Calculated properties

formula & case & functional & remark & result \\
\hline
thermal atomic layer deposition of CoSi$_{2}$ on the silicon-terminated (111) surface of CoSi$_{2}$ from Co(TMEDA)Cl$_{2}$ followed by SiH$_{4}$ & doses: 10 Pa for 2 s then 100 Pa for 10 s, with 5 s purges, tmeda: tetramethylethylenediamine & a mean-field microkinetic model on RPBE//rev-vdW-DF2 (worse than guessing on published processes) & this model missed its lab check; growth from the precursor alone may be false; the precursor already loosens a ligand as it lands; the model has no sink for the precursor's carbon, so any that stays limits growth; some by-products' volatility is assumed; saturation is unsure, as dense layers rebuild the surface; self-limited growth & net Co growth per cycle at 200 °C 1.5 atoms/nm²; net Si growth per cycle at 200 °C 2.9 atoms/nm²; net Co growth per cycle at 300 °C 0.77 atoms/nm²; net Si growth per cycle at 300 °C 1.5 atoms/nm²; net Co growth per cycle at 400 °C 0.52 atoms/nm²; net Si growth per cycle at 400 °C 1.0 atoms/nm² \\
thermal ALD of Co on Co(0001) from Co(acac)2, then chd & doses: 10 Pa for 2 s then 100 Pa for 10 s, with 5 s purges, acac: acetylacetonate, chd: 1,3-cyclohexadiene & a mean-field microkinetic model on RPBE//rev-vdW-DF2 (worse than guessing on published processes) & this model missed its lab check; the model has no sink for the precursor's carbon, so any that stays limits growth; saturation is unsure, as dense layers rebuild the surface; no growth of Co; that may be false, as this functional puts deposition too far uphill & net Co growth per cycle at 100 °C 0.00 atoms/nm²; net Co growth per cycle at 200 °C 0.00 atoms/nm² \\